First-principles data

Formula & Space group & Case & Theory & Remark & Result \\
\hline
AgBiO3 & R-3 & +3.6% uniaxial strain along [0001], other dimensions held & DFT (r2SCAN) & - & mean nearest-neighbor separation 2.176 angstrom; minimum first-shell distance around O 2.127 angstrom; first-shell O bond distance (max.) 2.371 angstrom \\
InBSb$_2$ & P$\bar{4}$m2 & +3% biaxial strain in the (100) plane, other dimensions held & DFT (PBEsol) & - & mean nearest-neighbor separation 2.509 angstrom; minimum first-shell distance around In 2.815 angstrom; first-shell In bond distance (max.) 2.818 angstrom \\
LaScB$_2$Se$_6$ & R$\bar{3}$ & on the lattice of LaScB2S6 & DFT (r2SCAN) & - & mean nearest-neighbor separation 2.065 angstrom; avg. 1NN shell distance (Se site) 1.902 angstrom \\
ordered CdS$_{0.2}$Te$_{0.8}$ & R3m & on the lattice of Hg5STe4 & DFT (PBE) & - & mean nearest-neighbor separation 2.792 angstrom; average distance from the Cd site to its 4 nearest neighbors 2.831 angstrom \\
Cr$_2$CN & P$\bar{6}$m2 & +2.4% biaxial strain in the (10-10) plane, other dimensions held & DFT (PBEsol) & - & mean nearest-neighbor separation 2.026 angstrom; minimum first-shell distance around Cr 2.006 angstrom; first-shell Cr bond distance (max.) 2.061 angstrom \\
NbVCSi & P4/mmm & on the lattice of NbTaCSi & DFT (PBE) & - & mean nearest-neighbor separation 2.408 angstrom; average distance from the V site to its 6 nearest neighbors 2.422 angstrom \\
ordered Si$_{0.5}$Ge$_{0.5}$O$_2$ & P2$_1$ & - & DFT (PBE) & doubtful & mean nearest-neighbor separation 1.646 angstrom \\
HfTiS2Se2 & - & sheet, +1% biaxial strain in its plane & DFT (PBEsol) & - & mean nearest-neighbor separation 2.495 angstrom; geometric thickness (center to center of the outermost atoms) 3.219 angstrom; minimum first-shell distance around Se 2.566 angstrom; first-shell Se bond distance (max.) 2.637 angstrom \\
CaPt2 & Fd-3m & on the lattice of CaAl2 & DFT (r2SCAN) & - & mean nearest-neighbor separation 2.986 angstrom; average distance from the Pt site to its 6 nearest neighbors 2.824 angstrom \\
CrPd$_3$Co$_2$O$_6$ & C2/m & +1.5% biaxial strain in the (001) plane, other dimensions held & DFT (PBEsol) & - & mean nearest-neighbor separation 1.936 angstrom; minimum first-shell distance around Cr 1.952 angstrom; first-shell Cr bond distance (max.) 1.952 angstrom \\
yttrium nickel borocarbide & I4/mmm & +3% biaxial strain in the (110) plane, other dimensions held & DFT (PBEsol) & - & mean nearest-neighbor separation 1.874 angstrom; minimum first-shell distance around Ni 2.114 angstrom; first-shell Ni bond distance (max.) 2.114 angstrom \\
Pb$_3$Si$_3$C$_4$Ge$_2$ & P3m1 & -3% uniaxial strain along [1-100], other dimensions held & rev-vdW-DF2 & - & mean nearest-neighbor separation 2.141 angstrom; minimum first-shell distance around Si 1.872 angstrom; first-shell Si bond distance (max.) 2.448 angstrom \\
Ga$_2$AlSb$_3$ & Imm2 & -3% uniaxial strain along [100], other dimensions held & DFT (PBEsol) & - & mean nearest-neighbor separation 2.620 angstrom; minimum first-shell distance around Al 2.631 angstrom; first-shell Al bond distance (max.) 2.655 angstrom \\
ZrPtS4 & P2/m & +1.6% biaxial strain in the (100) plane, other dimensions held & PBE+D3(BJ) & - & mean nearest-neighbor separation 2.457 angstrom; minimum first-shell distance around Zr 2.559 angstrom; first-shell Zr bond distance (max.) 2.568 angstrom \\
ordered In$_{0.625}$Al$_{0.375}$N & P3m1 & +1.6% biaxial strain in the (0001) plane, other dimensions held & DFT (PBE) & - & mean nearest-neighbor separation 2.035 angstrom; minimum first-shell distance around N 1.891 angstrom; first-shell N bond distance (max.) 2.222 angstrom \\
Mn$_4$GaAlB$_4$ & Cmmm & +2% biaxial strain in the (010) plane, other dimensions held & DFT (PBEsol) & - & mean nearest-neighbor separation 2.020 angstrom; minimum first-shell distance around Mn 2.152 angstrom; first-shell Mn bond distance (max.) 2.164 angstrom \\
Ge$_3$C$_2$ & Cm & +1.5% biaxial strain in the (001) plane, other dimensions held & DFT (PBE) & - & mean nearest-neighbor separation 1.960 angstrom; minimum first-shell distance around C 1.500 angstrom; first-shell C bond distance (max.) 2.427 angstrom \\
Ti$_6$AlInC$_2$ & Pmma & +3% biaxial strain in the (100) plane, other dimensions held & DFT (PBEsol) & - & mean nearest-neighbor separation 2.286 angstrom; minimum first-shell distance around Al 2.947 angstrom; first-shell Al bond distance (max.) 3.014 angstrom \\
CoNi$_3$SiGe$_3$ & Pm & +6.75% shear strain between [100] and [010] & DFT (PBEsol) & - & mean nearest-neighbor separation 2.284 angstrom; minimum first-shell distance around Co 2.265 angstrom; first-shell Co bond distance (max.) 2.796 angstrom \\
Mg$_2$TiSnO$_6$ & R3 & on the lattice of Mg2SnSiO6 & DFT (PBE) & - & mean nearest-neighbor separation 1.945 angstrom; average distance from the Ti site to its 6 nearest neighbors 1.974 angstrom \\
InGaO$_3$ & R$\bar{3}$ & +3.6% biaxial strain in the (0001) plane, other dimensions held & DFT (PBE) & - & mean nearest-neighbor separation 2.070 angstrom; minimum first-shell distance around In 2.189 angstrom; first-shell In bond distance (max.) 2.349 angstrom \\
Ga$_2$YB$_3$As$_6$ & P3m1 & on the lattice of Ga2InB3As6 & rev-vdW-DF2 & - & mean nearest-neighbor separation 2.289 angstrom; average distance from the Y site to its 6 nearest neighbors 2.896 angstrom \\
LuTaN$_2$F$_2$ & P$\bar{4}$m2 & - & DFT (PBE) & doubtful & mean nearest-neighbor separation 2.052 angstrom \\
NbPtNi & Imm2 & on the lattice of VPtNi & DFT (PBEsol) & - & mean nearest-neighbor separation 2.572 angstrom; average distance from the Nb site to its 12 nearest neighbors 2.619 angstrom \\